We ran DFT-LDA on alpha-WO$_{3}$ (space group P4/nmm) (under +2.25% shear between [100] and [001]) (remark: doubtful) and found that its hole mass (harmonic mean over directions) is 1.514 m_e.